Computed values

Task: estimate the r²SCAN result for cleavage through a sheet of Y on Ru sites in the (0001) plane of Ru (P63/mmc) (3.95 Y per nm² or 1 per 4 primitive cells of the plane, neutral cell, cut between atomic planes 2.13 Å apart) (remark: not checked against measurements).
Answer: change in rigid work of separation per Y atom relative to the pure crystal -1.38 eV, σ_max of the rigid traction–separation curve 32.3 GPa and relative change in maximum cleavage stress compared with the pristine crystal -18.4 %